Computed values

We ran PET-OMAD-S (machine-learned potential) on SrTiIrGa (F-43m, No. 216) and found that its polycrystalline longitudinal sound velocity is 3.755 km s⁻¹, its isotropic aggregate VS is 1.280 km s⁻¹ and its Debye temperature (elastic) is 166.8 K.
When YZnPTe (R-3m, No. 166) is calculated with HSEsol, the calculated direct gap Eg,dir is 0.595 eV.
We ran PBEsol+DMFT on Ti3MoCo2Si2Ge (Amm2) and found that its largest persistent d-electron local moment in the paramagnet is 0.184 Bohr magnetons, its max. d-shell μ_inst is 1.721 Bohr magnetons and its m*/m_band is 1.267.
We ran evGW@r²SCAN on MgCdHfO4 (Imma, No. 74) and found that its calculated Eg is 4.95 eV.
We ran PBEsol+U on Cs2WBr6 (Fm-3m, No. 225) and found that its bulk modulus B is 12 GPa.
We ran PET-OMat-S (machine-learned potential) on Nb5CrC3N3 (P3m1, No. 156) and found that its elastic stiffness coefficient c44 is 142.5 GPa, its ν (Hill average) is 0.263, its polycrystalline longitudinal sound velocity is 8.240 km s⁻¹, its isotropic aggregate VS is 4.674 km s⁻¹ and its Debye temperature (elastic) is 697.9 K.
We ran DFT-PBEsol on Ti2CoAl5 (P4/mmm, No. 123) (pressure: 3 GPa) and found that its volume per atom is 14.2 A^3/atom.
When a sheet of Ge3TeSeS4 is calculated with DFT (LDA) (remark: doubtful), the work function φ is 5.53 eV.
When In2AlGa3Se6 (P1, No. 1) (ordered Cm structure) is calculated with HSE06+D3(BJ), the calculated Eg is 1.70 eV.
When CuCrCl3Br (P1, No. 1) is calculated with DFT-r2SCAN (remark: not the ground state), the hole conductivity effective mass (directional harmonic mean) is 2.933 mₑ and the maximum atom-resolved spin moment is 2.814 Bohr magnetons.
When InAu2Sb (P-1, No. 2) is calculated with DFT-HSE06 (remark: doubtful: it includes the strain energy of another functional's geometry), the total energy with respect to the Pm-ordered phase is -1.021 meV atom⁻¹.
We ran TPSS on Fe2P2O7 (C2/m, No. 12) (+1% strain along the [010] axis, no transverse cell relaxation) and found that its maximum atom-resolved spin moment is 3.628 Bohr magnetons.
We ran DFT-PBEsol on CdFe3N4 (Pc, No. 7) (using the MnFe3N4 cell parameters) and found that its electronic DOS in a window of about ±0.4 eV centered on the Fermi energy is 0.553 states/eV per atom.
When Ni3Pd (I4/mmm) is calculated with EAM (force field), the volume per atom is 12.0 A^3/atom.
We ran DFT-HSE06 on Sr4Ga6O12S (I-43m, No. 217) (+2.25% (001) biaxial strain) and found that its calculated direct gap Eg,dir is 3.650 eV.
We ran optPBE-vdW on Fe2CoGe (P4/mmm, No. 123) and found that its orbital magnetic moment μL of the most magnetic species is 0.054 Bohr magnetons.